Computed values

DFT-PBEsol run on layered perovskite Sr5Ti4O13 (Ruddlesden-Popper) with 2 La in place of Sr and 2 Al in place of Ti for every 2 formula units, lowest-energy configuration located, stress-free, space-group symmetry P-1, ideal Ruddlesden-Popper axes with a ≤ b, clamped single domain at 0 K (remark: the same calculation in r2SCAN+rVV10 missed its lab check; its symmetry isn't settled) finished: smallest principal value of the zero-frequency dielectric tensor = 30.2, middle principal value of the diagonalised static permittivity tensor = 72.0, largest eigenvalue of the static dielectric tensor = 75.3
r2SCAN with HSE06 band edges run on tetraboron carbide (Cm), manganese interstitial (Mn_i) (remark: a lower state may be missing) finished: ZPL (e⁻ capture at q = +1) = 1.98 eV, d_FC (electron capture, initial charge state +1) = 0.18 eV, average phonon energy ⟨ħω⟩ for electron trapping at a defect of charge +1 = 88 meV, lower bound to the Huang-Rhys S factor for electron capture at a centre in charge state +1 = 2.1, classical electron capture barrier for charge state +1 = 4.50 eV, free-to-bound emission linewidth at room temperature (electron capture in charge state +1) = 0.31 eV
G0W0@ωB97X-D3(BJ)//ωB97X-D3(BJ) run on gaseous Y(NMe2)2(OH), name: bis(dimethylamido)(hydroxo)yttrium (remark: not checked against measurements) finished: electron binding energy of occupied level 1, numbered downward from the highest with degenerate levels taken together = 7.7 eV, electron binding energy of occupied level 2, numbered downward from the highest with degenerate levels taken together = 8.0 eV, electron binding energy of occupied level 3, numbered downward from the highest with degenerate levels taken together = 9.9 eV, electron binding energy of occupied level 4, numbered downward from the highest with degenerate levels taken together = 10.5 eV, electron binding energy of occupied level 5, numbered downward from the highest with degenerate levels taken together = 11.0 eV, electron binding energy of occupied level 6, numbered downward from the highest with degenerate levels taken together = 12.6 eV
r2SCAN on r2SCAN+rVV10 geometries run on a free-standing (101) film of 6 cation layers cut from tetragonal (P42/nmc) Hf0.5Zr0.5O2, indexed on a 3.6 × 3.6 × 5.2 Å cell, Hf and Zr in alternate planes, bare, doped with 2 Sc for Hf and 1 O vacancy per 45 Å² cell, dopants in the outermost cation layer (remark: the same calculation in r2SCAN+rVV10 missed its lab check; the doped film is only metastable; the doped film is only metastable with the dopants in the middle; includes a rearrangement of a face with the dopants in the middle) finished: segregation energy from the film center, negative if favorable = -0.492 eV per Sc